First-principles data

Cs₂LiRhBr₆ (No. 164); r²SCAN+rVV10; electron mass (in the ab plane): 1.0 m_e; electron mass (along c): 20 m_e
KYCdBr₆ (No. 163); r²SCAN+rVV10; electron mass (in the ab plane): 0.71 m_e; electron mass (along c): 8.5 m_e
Sn₂TeSe₆ (No. 12); r²SCAN+rVV10; electron mass (at 14° from the normal to the bc plane): 0.19 m_e; electron mass (along b): 0.63 m_e; electron mass (at 14° from c): 0.72 m_e
Ag2Zn(CO3)2 (C2/m); DFT (r2SCAN); electron mass (along b): 0.42 m_e; electron mass (at 12° from a): 0.51 m_e; electron mass (at 12° from the normal to the ab plane): 0.82 m_e
NH4MnF3 (Pnma); r²SCAN+U; electron mass (along a): 0.51 m_e; electron mass (along c): 0.52 m_e; electron mass (along b): 0.52 m_e
C₁₀H₁₀Cl₂N₆O₂Zn (No. 11); r²SCAN+rVV10; electron mass (along b): 1.9 m_e; electron mass (along c): 2.1 m_e
Tl₃PuS₃ (No. 11); r²SCAN+rVV10; electron mass (along b): 0.26 m_e; electron mass (at 13° from the normal to the ab plane): 0.30 m_e; electron mass (at 13° from a): 0.65 m_e
C10H12IN5O3 (P21); r²SCAN+rVV10; electron mass (at 2° from c): 12 m_e; electron mass (along b): 14 m_e
C4H16I4N2O2Pb (P21/c); r²SCAN+rVV10; electron mass (along b): 0.25 m_e; electron mass (along c): 0.26 m_e; electron mass (normal to the bc plane): 23 m_e
Y₄Te₃Se₄ (No. 12); r²SCAN+rVV10; electron mass (along [10−1]): 0.24 m_e; electron mass (along b): 2.7 m_e; electron mass (along [101]): 4.1 m_e
Sr₃PoSe₂ (No. 164); r²SCAN+rVV10; electron mass (in the ab plane): 0.38 m_e; electron mass (along c): 0.40 m_e
C15H12O2 (P21); r²SCAN+rVV10; electron mass (at 7° from a): 2.4 m_e; electron mass (along b): 2.4 m_e; electron mass (at 7° from the normal to the ab plane): 4.7 m_e